rhombohedral titanium monocarbide (TiC) (R$\bar{3}$m, #166), neutral carbon vacancy defect, C-rich chemical potentials, 32 atoms per supercell, biaxial ε$_∥$ = +3% in (111); r2SCAN; energy of formation 1.04 eV
(11$\bar{2}$0)-oriented rhombohedral KO$_3$Br surface (R3m, #160), 5.9 Å thick film; HSEsol; calculated minimum direct band gap 6.093 eV